Simulation summary

| Formula | Symmetry | System | Functional | Remark | Result |
|---|---|---|---|---|---|
| ZrFe4P2 | P4_2/mnm | - | r2SCAN | - | formation enthalpy -0.62 eV atom⁻¹ |
| C6H6BrCuNO4 | P2_1/c | - | r²SCAN+rVV10 | - | layer exfoliation energy 25.9 meV Å⁻²; exfoliation energy per atom 31 meV atom⁻¹; IE (monolayer) 3.95 eV; monolayer EA 2.71 eV; single-layer total magnetization 1 μB per formula unit |
| (210) BaTe2 surface | Pnma | Ba-terminated, with 2 Te beneath | r²SCAN+rVV10 | - | displacement of surface barium atoms away from the middle of the slab -0.13 angstrom |
| Cu2Al2TeSe3 | C2 | Cu vacancy | r²SCAN with HSE06 band edges | - | (0/-1) CTL above the VBM 0.08 eV; (0/-1) CTL below the CBM 2.01 eV |
| (100) Ba2HfTe2S2 surface | I4/mmm | Ba2HfTe2S2-terminated, with Ba2HfTe2S2 beneath, from the bulk band edges | HSE06 | - | conduction band minimum below the vacuum level 4.05 eV |
| (10-11) Ag2PtF6 surface | R-3 | F-terminated, with Ag beneath | r²SCAN+rVV10 | - | average surface stress (fxx + fyy)/2 (positive in tension) -0.5 N/m |
| (011) Ca2Pt2ZnAl surface | Ibam | Pt-terminated, with Ca beneath | r2SCAN | - | work function φ 3.51 eV |
| HfZrO4 | Pc | Ta on Hf's site next to Y on Zr's site, an ordered alloy | r2SCAN | some electrons of Ta_Hf–Y_Zr(-3) may be the host's own | metastable (-2/-3) CTL above the VBM 4.36 eV |
| InGaAlSb3 | Imm2 | Ga-site Ni | r²SCAN+rVV10 with HSE06 band edges | - | E_ZPL (hole capture, initial charge -2) 0.74 eV; relaxation energy for hole capture in charge state -2 0.10 eV; mean phonon energy of the q → q + 1 hole-capture transition with q = -2 17 meV; S (Huang–Rhys, lower bound) for h⁺ capture at q = -2 6.0; classical hole capture barrier from the configuration coordinate diagram (initial charge -2) 0.98 eV; luminescence peak if a centre of charge -2 captures a hole radiatively 0.64 eV |
| Ba2ZnBi2 | Ibam | Zn-site Li | r²SCAN+rVV10 with HSE06 band edges | - | (0/-1) CTL above the VBM 0.01 eV; (0/-1) CTL below the CBM 0.54 eV |
| wurtzite AlN | - | Al-site Ge next to Al-site Ge | r2SCAN | the host may rearrange around Ge_Al–Ge_Al(-2) | metastable (-1/-2) CTL above the VBM 4.24 eV |
| Sr2Bi | I4/mmm | (001) surface, ending in Sr over Bi | r²SCAN+rVV10 | - | work function φ 2.09 eV |